First-principles data

r2SCAN gives hexagonal Mn₄AuC₂As (P6̄m2) a volume of 11.8 Å³ per atom.
HSE06 gives cubic BaSrScFeO₆ (F4̄3m) (remark: not the ground state) a volume of 12.3 Å³ per atom.
PBEsol gives tetragonal Fe₂Pd₅Ni₂Si (P4/mmm) a volume of 13.1 Å³ per atom.
r2SCANh gives rhombohedral ordered Mg₀.₄Hg₀.₄Zn₀.₂Te (R3m) (ordering with R3m symmetry, 12% of pairs unlike) (remark: doubtful: it includes the strain energy of another functional's geometry) an energy relative to the R3m order with 25% unlike pairs of 2.022 meV/atom.